Crystal; Space group; System; Theory; Remark; Result
Mo2GeC; No. 156; -; DFT-PBE; doubtful; density of states at the Fermi level 0.552 states/eV per atom
intermetallic RuNiGa2; No. 123; +1.5% shear deformation between [100] and [001]; DFT-r2SCAN; -; "density of states at the Fermi level 0.307 states/eV per atom; mean carrier speed at the Fermi energy 5.951 10⁵ m/s"